Calculated properties

Stillinger-Weber (force field) run on Cd₆S₂Se₃Te (space group P3m1, No. 156) finished: Voigt–Reuss–Hill shear modulus = 30.61 GPa, Young's modulus (Voigt–Reuss–Hill average) = 77.03 GPa, single-crystal elastic constant C11 = 94.13 GPa, single-crystal elastic constant C12 = 33.31 GPa, single-crystal elastic constant C13 = 30.35 GPa, single-crystal elastic constant C33 = 102.2 GPa
MACE-MPA-0 (machine-learned potential) run on Hf₂NbO₉Sr₃ (space group P4/mmm, No. 123) finished: Voigt–Reuss–Hill shear modulus = 88.98 GPa, Young's modulus (Voigt–Reuss–Hill average) = 226.2 GPa, single-crystal elastic constant C11 = 335.8 GPa, single-crystal elastic constant C12 = 75.84 GPa, single-crystal elastic constant C13 = 80.77 GPa, single-crystal elastic constant C33 = 334.1 GPa
PET-MAD-S 1.6 (machine-learned potential) run on gallium(III) phosphate (space group I4̄, No. 82) finished: Voigt–Reuss–Hill shear modulus = 20.32 GPa, Young's modulus (Voigt–Reuss–Hill average) = 48.42 GPa, single-crystal elastic constant C11 = 59.22 GPa, single-crystal elastic constant C12 = -10.06 GPa, single-crystal elastic constant C13 = 23.21 GPa, single-crystal elastic constant C33 = 59.31 GPa
SevenNet-l3i5 (machine-learned potential) run on TiWNi3Al3 (space group R3m) finished: Voigt–Reuss–Hill shear modulus = 46.33 GPa, Young's modulus (Voigt–Reuss–Hill average) = 127.5 GPa, single-crystal elastic constant C11 = 268.9 GPa, single-crystal elastic constant C12 = 181.4 GPa, single-crystal elastic constant C13 = 93.55 GPa, single-crystal elastic constant C33 = 275.5 GPa
PBE+D3 run on Ga4SbAs3 (space group P-43m) (remark: doubtful: the k-mesh, or the interpolation on it, may be too coarse) finished: Voigt–Reuss–Hill shear modulus = 28.32 GPa, Young's modulus (Voigt–Reuss–Hill average) = 72.82 GPa, single-crystal elastic constant C11 = 78.60 GPa, single-crystal elastic constant C12 = 45.65 GPa, single-crystal elastic constant C44 = 40.70 GPa, Poisson's ratio (Voigt–Reuss–Hill average) = 0.286
PBEsol run on Cd3Hg3Zn2Se8 (space group Cmm2) finished: Voigt–Reuss–Hill shear modulus = 17.00 GPa, Young's modulus (Voigt–Reuss–Hill average) = 46.31 GPa, Poisson's ratio (Voigt–Reuss–Hill average) = 0.362, polycrystalline longitudinal elastic wave velocity v_l = 3.457 km s⁻¹, transverse elastic wave velocity in the polycrystal = 1.606 km s⁻¹, Debye characteristic temperature from elastic data = 180.0 K
SevenNet-l3i5 (machine-learned potential) run on Al₄AsP₂Sb (space group Pmm2, No. 25) finished: Voigt–Reuss–Hill shear modulus = 31.46 GPa, Young's modulus (Voigt–Reuss–Hill average) = 81.43 GPa, Poisson's ratio (Voigt–Reuss–Hill average) = 0.294, empirical Vickers hardness estimate = 4.751 GPa, polycrystalline longitudinal elastic wave velocity v_l = 5.791 km s⁻¹, transverse elastic wave velocity in the polycrystal = 3.128 km s⁻¹
PBE run on N₃Sc₂Y (space group P3̄m1, No. 164) (remark: doubtful) finished: Voigt–Reuss–Hill shear modulus = 137.1 GPa, Young's modulus (Voigt–Reuss–Hill average) = 328.7 GPa, single-crystal elastic constant C11 = 364.0 GPa, single-crystal elastic constant C12 = 93.19 GPa, single-crystal elastic constant C13 = 84.41 GPa, single-crystal elastic constant C33 = 382.6 GPa